Task: estimate the rev-vdW-DF2//r2SCAN+rVV10 result for tetrakis(ethylmethylamido)hafnium adsorbed on (101) surface of α-cristobalite SiO2 at a coverage of 4.9 NH2 nm⁻² (1.63 nm² cell) (remark: not checked against measurements; the slab has a lower form; the surface is metastable, as it has a lower form).
Answer: molecular adsorption energy (negative if bound) -0.71 eV

Task: estimate the optB88-vdW//r2SCAN+rVV10 result for the reaction Mo(C6H6)2 → Mo(C6H6)* + C6H6 on amorphous TiO2 with 4.1 OH per nm² (1.46 nm² cell) (remark: not checked against measurements; a structure isn't fully relaxed; its electronic state is in doubt; one patch of a glass that a learned potential made).
Answer: reaction energy (from the separated reactants to the adsorbed products) -0.65 eV

Task: estimate the transition-state theory on rev-vdW-DF2//r2SCAN+rVV10 result for H2 adsorbed on a full inhibitor layer of octylphosphonic acid (bound by OctPO3H2 → PC8H18O3* + ½ H2; 5.4 per nm²) on clean W(110) (1.48 nm² cell, gas at 10 Pa) (remark: r2SCAN+rVV10 missed its lab check on layers' densities and losses).
Answer: log10 of the equilibrium fractional coverage by the intact molecule, ignoring reactions (250 °C) -10.2

Task: estimate the RPBE//r2SCAN+rVV10 result for the reaction O-H* + WCl5 → O-WCl4* + HCl on TiN(111) ending in a complete oxygen layer at the would-be nitrogen sites, with every third O atom bonded to H (0.93 nm² cell) (remark: r2SCAN+rVV10 missed its lab check on barriers; a lower path may exist; crowded by its periodic images; includes a surface proton's move; other bonds change too; the adsorbed molecule is an ion).
Answer: activation barrier (from the adsorbed state) 1.38 eV

Q: What does transition-state theory on ωB97M-V//r2SCAN+rVV10 give for tris(methylcyclopentadienyl)yttrium adsorbed on a full inhibitor layer of aniline (bound by aniline + OH* → C6H6N* + H2O; 4.2 per nm²), less one molecule per cell, on amorphous HfO2 with 6.7 OH per nm² (1.19 nm² cell, gas at 10 Pa) (remark: not checked against measurements; one patch of a glass that a learned potential made; with estimated vibrations)?
A: The log10 of the equilibrium fractional coverage by the intact molecule, ignoring reactions (250 °C) is -4.0.

Q: What does transition-state theory on optB88-vdW//r2SCAN+rVV10 give for the reaction Ru(PhEt)(Et-chd) → Ru(PhEt)* + Et-chd* (Ru(PhEt)(Et-chd) = (1-ethyl-1,4-cyclohexadiene)(ethylbenzene)ruthenium) at a full inhibitor layer of 3-hexyne (bound by hexyne → C6H9* + ½ H2; 2.7 per nm²) on clean Cu(111) (1.48 nm² cell, gas at 10 Pa) (remark: not checked against measurements; a surface atom is drawn up, over an unknown barrier; from a constrained structure, not a true saddle; the final products' energy is unknown; with estimated vibrations)?
A: The log10 of the net rate per site in s⁻¹, ignoring competing reactions (150 °C) is -30.3, the log10 of the net rate per site in s⁻¹, ignoring competing reactions (250 °C) is -24.4 and the log10 of the net rate per site in s⁻¹, ignoring competing reactions (350 °C) is -20.4.

Q: What does transition-state theory on r2SCAN+rVV10 give for TiBr4 adsorbed on a full inhibitor layer of butanethiol (bound by BuSH → C4H9S* + ½ H2; 5.7 per nm²), less one molecule per cell, on bare Ru(0001) (1.57 nm² cell) (remark: not checked against measurements; it binds more strongly between the inhibitors; the adsorbed precursor is ionized, so this holds only at about one per cell; with estimated vibrations)?
A: The Arrhenius activation energy of molecular desorption (400 °C) is 0.95 eV, the log10 of the prefactor of molecular desorption in s⁻¹ (400 °C) is 16.8, the log10 of the rate constant of molecular desorption in s⁻¹ (250 °C) is 7.6, the log10 of the rate constant of molecular desorption in s⁻¹ (400 °C) is 9.7 and the log10 of the rate constant of molecular desorption in s⁻¹ (550 °C) is 10.9.

Q: What does r2SCAN+rVV10 give for (benzene)(1,3-cyclohexadiene)ruthenium adsorbed on bare cubic TaN(100), distorted (1.54 nm² cell) (remark: a structure isn't fully relaxed; crowded by its periodic images; the adsorbed molecule has a nearly broken bond; the ideal slab's distortion is peculiar to this cell)?
A: The change in the cell's dipole moment on adsorption (positive if its positive end points outward) is 0.02 e Å, the change in work function on adsorption is -0.09 eV, the zero-point correction to the adsorption energy is -0.12 eV and the harmonic entropy of adsorption (250 °C, 1 bar) is -233 J/(mol K).